Calculated properties

Within DFT (r2SCAN), a substitutional Pd dopant in cubic C [Fd3̄m] (in its lowest form at each charge) (remark: the spin is unsure) is found to have a (0/-) charge transition level above the VBM of 2.99 eV, a dε(0/-1)/dP, referenced to the VBM of 4 meV/GPa and a ∂(E_CBM − ε(0/-1))/∂P of 1 meV/GPa.
Within DD-r²SCAN, the Zr-Zr pair (Zr_Y–Zr_Y) in cubic Y₂O₃ [Ia3̄] (in its lowest form at each charge) (remark: its two charges lie on unlike sites or axes; not checked against measurements) is found to have a (0/-) charge transition level above the VBM of 6.17 eV, a dε(0/-1)/dP, referenced to the VBM of 26 meV/GPa and a ∂(E_CBM − ε(0/-1))/∂P of 3 meV/GPa.
A Zn vacancy defect in zinc-blende ZnS (net spin 1 μB at charge +1 and 0 μB at charge 0) was studied in DFT (r2SCAN) (remark: the spin is unsure; one charge would lose its carrier to a band; this method missed its lab check), where its (+/0) charge transition level above the VBM equals -0.05 eV and its (+/0) charge transition level below the CBM equals 2.76 eV.
Interstitial Co in hexagonal La2O3 [P-3m1] was studied in r²SCAN with HSE06 band edges (remark: a lower state may be missing; less sure for a partly filled d or f shell; r2SCAN misplaces the host's 4f levels; a charge may not be stable; the host's gap may be too narrow), where its (-/2-) charge transition level above the VBM equals 4.93 eV, its (-/2-) charge transition level below the CBM equals 0.36 eV, its (2-/3-) charge transition level above the VBM equals 5.00 eV and its (2-/3-) charge transition level below the CBM equals 0.28 eV.
O-site P in monoclinic Ga₂O₃ (on the O site with 4 Ga neighbours at a mean 2.01 Å, net spin 0 μB at charge +5 and 1 μB at charge +4) was studied in DD-r²SCAN (remark: it has rearranged away from the named sites; the same atoms are lower as another defect; one charge is never the lowest (negative U); an unsure charge correction), where its (5+/4+) charge transition level above the VBM equals 3.50 eV and its (5+/4+) charge transition level below the CBM equals 2.04 eV.
Within DFT (r2SCAN), the Fe-F pair (Fe_Ga–Fᵢ) in hexagonal GaN (net spin 3 μB at charge +1 and 4 μB at charge 0, in a metastable form at charge 0) (remark: the same atoms are lower as another defect; may be a broken-symmetry spin state; the pair isn't bound at some charges; this method missed its lab check) is found to have a (+/0) charge transition level above the VBM of 0.25 eV and a (+/0) charge transition level below the CBM of 2.12 eV.
The P-vacancy pair (P_Si–Vac_Si) in alpha-quartz SiO₂ [P3₂21] (net spin 0 μB at charge -1 and 1 μB at charge -2) was studied in HISS (remark: one charge is never the lowest (negative U); this method missed its lab check), where its (-/2-) charge transition level above the VBM equals 6.07 eV and its (-/2-) charge transition level below the CBM equals 2.90 eV.
Within hybrid DFT (HSE06), Ru on Ga's site in zinc-blende GaP [F-43m] (in its lowest form at each charge) (remark: the spin is unsure; not checked against measurements) is found to have a (0/-) charge transition level above the VBM of 1.37 eV, a dε(0/-1)/dP, referenced to the VBM of 5 meV/GPa and a ∂(E_CBM − ε(0/-1))/∂P of -26 meV/GPa.
An interstitial Ni atom in antimonselite (Sb₂Se₃) was studied in r²SCAN+rVV10 with HSE06 band edges (remark: a lower state may be missing; less sure for a partly filled d or f shell; a charge may not be stable), where its (2+/+) charge transition level above the VBM equals 0.23 eV and its (2+/+) charge transition level below the CBM equals 1.18 eV.
Within hybrid DFT (HSE06), Al-site Zr in corundum (Al₂O₃) (net spin 1 μB at charge 0 and 2 μB at charge -1) is found to have a (0/-) charge transition level above the VBM of 7.37 eV and a (0/-) charge transition level below the CBM of 0.75 eV.
As on the B site in cubic BAs [F4̄3m] (net spin 0 μB at charge +2 and 1 μB at charge +1) was studied in DD-r²SCAN, where its (2+/+) charge transition level above the VBM equals 0.80 eV and its (2+/+) charge transition level below the CBM equals 1.08 eV.
Interstitial Pd in WO3 [P21/c] was studied in G₀W₀@r²SCAN + r²SCAN relaxation energies (remark: a lower state may be missing; less sure for a partly filled d or f shell; the host's gap is unsure; not converged with the cell's size; not checked against measurements), where its (2+/+) charge transition level above the VBM equals 2.33 eV.
Hf-site Cd in ZrHfO₄ [P2₁] (an ordered alloy) was studied in hybrid DFT (HSE06) (remark: the host's gap may be too narrow), where its (0/2-) charge transition level above the VBM equals 1.18 eV and its (0/2-) charge transition level below the CBM equals 4.55 eV.
Within DD-r²SCAN, In-site Os in zinc-blende InP [F4̄3m] (in its lowest form at each charge) is found to have a (+/0) charge transition level above the VBM of 1.07 eV, a dε(+1/0)/dP, referenced to the VBM of -10 meV/GPa and a ∂(E_CBM − ε(+1/0))/∂P of 98 meV/GPa.
Within DFT (r2SCAN), the F-Ga pair (F_O–Ga_Mg) in rock-salt MgO (in its lowest form at each charge) (remark: the pair may not be bound; not checked against measurements) is found to have a (2+/0) charge transition level above the VBM of 3.90 eV, a dε(+2/0)/dP, referenced to the VBM of 25 meV/GPa and a ∂(E_CBM − ε(+2/0))/∂P of 36 meV/GPa.
Within DFT (r2SCAN), the Ti-N pair (Ti_Hf–Nᵢ) in baddeleyite-type HfO₂ (net spin 0 μB at charge +1 and 1 μB at charge 0, in a metastable form at charge 0) (remark: one charge is never the lowest (negative U); this method missed its lab check) is found to have a (+/0) charge transition level above the VBM of 3.11 eV and a (+/0) charge transition level below the CBM of 1.47 eV.